First-principles data

crystal & space group & system & method & remark & result \\
\hline
CrNbTe$_{4}$ & P2/m & - & rev-vdW-DF2 & - & ρ 6.944 g/cm3; ⟨d$_{NN}$⟩ 2.722 Å; unit-cell edge length a 6.355 Å; cell parameter along the b axis 3.716 Å; cell length c 6.635 Å; conventional unit cell angle β 90.27 deg \\
Ag$_{3}$Fe$_{3}$MnO$_{8}$ & R-3m & - & PBE+U & - & unit-cell edge length a 6.031 Å; cell length c 17.75 Å \\
PbV$_{3}$Ge$_{4}$ & Amm2 & - & PBE & - & mean atomic volume 17.7 A^3/atom \\
H12CuSnN2O6 & P-1 & -1.5% biaxial strain in the (100) plane & MS2 & doubtful & conduction-band effective mass 3.79 m_e \\
WMoN$_{2}$ & P-3m1 & +1.2% biaxial strain in the (0001) plane & SevenNet-l3i5 (machine-learned potential) & - & mean atomic volume 10.4 A^3/atom \\
TaSbSe$_{5}$ & I4mm & - & LDA & doubtful: it includes the strain energy of another functional's geometry & formation energy per atom 0.26 eV per atom \\
TaWMo$_{2}$ & P2/m & +2% biaxial strain in the (001) plane & PBE & - & DOS near E$_{F}$ (about ±0.2 eV) 0.436 states/eV per atom; average Fermi velocity 7.120 10⁵ m/s; elastic strain energy 16.01 meV/atom; average in-plane normal stress (+ tensile, − compressive) 7.798 GPa \\
HfPtS$_{4}$ & P2/m & - & rVV10 & - & bulk elastic modulus 41 GPa \\